First-principles data

Crystal; Space group; Theory; Remark; Highest-frequency Γ mode without LO–TO splitting [cm^-1]
1T-TaSe2; P-3m1; r2SCAN+rVV10; without LO-TO splitting; 266